First-principles data

At the harmonic transition-state theory on r²SCAN+rVV10//rev-vdW-DF2 level, the step Al(acac)_ad → Al_ad + acac_ad on the Ru(0001) slab (acac: acetylacetonate) (remark: the same calculation in rev-vdW-DF2 missed its lab check on barriers; DFT didn't follow the whole path) shows a log10(kf/s⁻¹) at 200 °C of -1.3, a log10(kf/s⁻¹) at 300 °C of 1.2, a log10(kf/s⁻¹) at 400 °C of 3.0 and a log₁₀(k_−1/s⁻¹), reverse step, per site with θ = 1 for each reacting adsorbate, T = 300 °C of 9.2. At the r²SCAN+rVV10 level, clean C54-TiSi2(001) with adsorbed HCHO (coverage 0.64 × 10¹⁴ cm⁻², molecular state) (remark: not checked against measurements; the thin slab distorts; the surface is metastable, as it has a lower form) shows an E_slab+ads − E_slab − E_ads,free of -2.58 eV. According to LAK on r²SCAN geometries, a Ga atom (bonded to 5 O; 3.69 Å from the defect) at an O vacancy holding one H (charge +1; as H on metal; the missing O was bonded to 3 Ga; nearest metals Ga at 2.0 Å, Ga at 2.2 Å, Ga at 2.7 Å, Ga at 3.0 Å and Ga at 3.3 Å) in amorphous In-Ga oxide (In:Ga = 1:5) (remark: such values missed their lab check; a learned potential made the glass; includes a lasting rearrangement of the glass) has a ⁷¹Ga C_Q of -9.2 MHz. At the r2SCAN meta-GGA level, an O atom (bonded to 2 In and 1 Ga; to 3 In and 1 Ga without the defect; 3.22 Å from the defect) at an O vacancy holding two H (charge +2; as one H on metal and a hydroxyl; the missing O was bonded to 2 In and 1 Ga; nearest metals Ga at 1.8 Å, In at 2.4 Å, Zn at 2.9 Å, In at 3.0 Å and In at 3.7 Å) in a-InGaZnO4 (cooling rate 270 K/ps) (remark: such values missed their lab check; a learned potential made the glass) shows an electric quadrupole coupling constant C_Q of the O-17 nucleus of 4.17 MHz and an asymmetry parameter of the nuclear quadrupole interaction of 0.44. At the HSE06 ΔSCF on r²SCAN geometries level, a hydroxyl's O at interstitial H (charge -1; with two electrons trapped on metals) in amorphous In-Ga-Zn oxide (In:Ga:Zn = 4:1:1) (remark: a learned potential made the glass; without the cell's charged background, about 0.2 eV higher per unit of positive charge; some sites may ionize in a larger cell; some sites aren't minima in HSE06; some sites include a lasting rearrangement of the glass; most sites are probably less stable than at charge +1) shows a mean core-level binding-energy shift ΔEB of O 1s (3 sites bonded to 1 In and 1 Ga, zero at the O average of the defect-free film) of 1.46 eV. At the HSE06 hybrid DFT level, a V_O centre in the near-interface region of the Al2O3/4H-SiC(0001) system (0.8 Å into the amorphous Al2O3 from interface 1, the Si face, (0001), of 4H-SiC against Al2O3, at a site bonded to 1 Al + 1 Si) (remark: one site in one model; a metastable level; includes a wider rearrangement of the stack; this method missed its lab check; includes rebonding) shows a vertical transition level for charge +1 to 0 above the VBM of 4H-SiC of 2.52 eV, a reorganization energy in the final charge state, q = +1 → 0 of 1.48 eV, a vertical transition level for charge 0 to +1 above the VBM of 4H-SiC of -0.23 eV, a reorganization energy in the final charge state, q = 0 → +1 of 1.27 eV and a mass-weighted distortion ΔQ (+1/0) of 11.7 amu^½ Å. At the r²SCAN+rVV10 level, the 8-cation-layer α-Al2O3(01-12) slab (corundum, R-3c) in vacuum (HF adsorbed on both surfaces at 1 per 24 Å² each, indexed to lattice parameters 4.8, 4.8 and 13.0 Å) (remark: not checked against measurements) shows a mean d(cation–F) for 1-coordinate F at the surface of 1.71 Å, an avg. Bader charge of surface F (1-fold cation-coordinated) of -0.86 e, an average bond length of 3-fold coordinated surface O of 1.84 Å, a mean Bader charge qB of μ_3-O at the surface of -1.64 e, an average bond length of 4-fold coordinated surface O of 1.92 Å and a mean Bader charge qB of μ_4-O at the surface of -1.68 e. According to r²SCAN+rVV10, initially bare W(110), after adsorbing 14.2 Cl per nm² (0.85 nm² cell) (remark: a rebuilt layer, which a real surface needn't reach) has an average Bader charge on added Cl atoms coordinated to 3 W of -0.58 e and a ⟨d(Cl–W)⟩ for added Cl bonded to 3 W of 2.529 Å.